With r2SCAN meta-GGA, we obtain for WN2 (tungsten dinitride) (P6_422) a ρ of 5.65 g/cm^3, an energy relative to competing phases of 173 meV per atom and an atomisation energy per atom of 6.15 eV per atom. In experiments on WN2 (phase not stated), the density is 7.7 g/cm³ (298 K). Calculations on Ba8CdSn7O16 (Cm) with DD-r²SCANH with spin-orbit coupling yield a DD-r2SCANH minimum direct gap minus fundamental gap of 0.29 eV. Calculations on the (010) face of AgCdInSe3 (Cm) with RPBE (remark: relaxed again to a volume 10% larger than its try's) yield an adsorption energy of atomic hydrogen at the GGA-RPBE level of 0.89 eV. Calculations on LiCa2Ge3 (Pnnm) with r2SCAN meta-GGA yield a mean energy for a set of vacant lattice sites of 1.36 eV. Calculations on pyrochlore lutetium stannate with G0W0@r²SCAN (with r²SCAN's spin-orbit coupling added) yield a calculated Eg^dir (G0W0+SOC) of 4.98 eV and a calculated minimum direct gap minus fundamental gap from G0W0 with spin-orbit coupling of 0.00 eV. Calculations on the neutral oxygen vacancy in Zn3Ta2O8 (C2/c) with r2SCAN meta-GGA yield a net moment change per monovacancy (ΔM_vac) of 0.00 μB. With r2SCAN meta-GGA, we obtain for the (111) surface of MgCoSi2 (Cmcm) (no spin) a work function Φ of 4.15 eV. Calculations on HoPd2Si (Pnma) with r2SCAN meta-GGA yield a mean atomic volume of 17.3 Å³/atom. Calculations on Hf4NbC5 (R-3m) with r2SCAN meta-GGA yield a ρ of 11.78 g/cm^3, an energy relative to competing phases of 7 meV per atom, an atomisation energy per atom of 8.04 eV per atom and a D(EF) of 0.21 per eV per atom. Calculations on Ti16BN15 (Im-3m) (no spin) with r2SCAN meta-GGA yield a ρ of 5.35 g/cm^3, an atomisation energy per atom of 6.64 eV per atom and a D(EF) of 0.416 per eV per atom. With RPBE, we obtain for the (100) surface of Ni2Ge (Pnma) (remark: on (100), next to Ni) a RPBE activation energy for NH3 dissociation from the gas phase of 0.91 eV, an activation barrier Ea for NH3(ads) dissociation calculated with the RPBE functional of 1.63 eV and a RPBE transition-state energy for NH3 dissociation of 0.912 eV. Calculations on DyAgSe2 (I41md) with derived from a search for surface states (r²SCAN) (remark: a learned potential puts a cut that couldn't be used 0.10 J/m² lower; the crystal distorts in a learned potential; 4f levels left out) yield a surface-to-bulk band gap ratio (semilocal DFT) of 88 %. With r2SCAN meta-GGA, we obtain for ZnSn(BO3)2 (R-3) a hydrogenic donor ionization energy ED of 114.2 meV, an aB* of a hydrogen-like donor of 6.7 Å and an effective static dielectric constant seen by a point charge of 9.7. With r2SCAN meta-GGA, we obtain for Ga4TiO8 (C2/m) (remark: without LO-TO splitting) a highest Γ-point phonon frequency of 801 cm-1. With r²SCAN+U, scaled to measurement, we obtain for beta-Ca3Al2N4 a Mn²⁺ luminescence energy from r2SCAN+U of 1.68 eV. With r2SCAN meta-GGA, we obtain for BaCrN2 (P4/nmm) (remark: the magnetic order is undecided) a maximum local magnetic moment of 1.64 μB, a μ0M of 0.39 T, an absolute spin polarisation at the Fermi level of 100 % and an energy change from FM to the most stable non-FM ordering of 0.0 meV per magnetic atom. With r²SCAN+rVV10, we obtain for K2PdAs2 (Cmcm) a B0 of 26 GPa. With r²SCAN+rVV10, we obtain for the (311) face of cubic Laves phase lanthanum dialuminide a surface energy σ of 1.31 J/m². Calculations on Ta2NbCo9 (R-3m) with r2SCAN meta-GGA yield a total magnetic moment per atom of 0.47 μB/atom. With DD-RSH-CAM with spin-orbit coupling, we obtain for CdAlAsSe (R3m) a calculated band-gap energy of 2.22 eV. Calculations on Ba2MgAsP (Cmc2_1) with r2SCAN meta-GGA yield a heat of formation of -1.23 eV per atom. Calculations on the (311) face of spinel cadmium iron oxide with r²SCAN+U+rVV10 yield a VBM depth below vacuum of 5.33 eV. Calculations on Na4Ge2Si3O12 (R-3c) with evGW0 yield a calculated band-gap energy of 7.56 eV. Calculations on a neutral O vacancy in Zn2Co3O8 (C2/m) (O-rich) with r2SCAN meta-GGA yield a formation enthalpy of 2.01 eV.